Computed values

| Formula | Space group | Method | Calculated Eg [eV] |
|---|---|---|---|
| Zn2Ti3O8 | R-3m | HSE06 | 3.60 |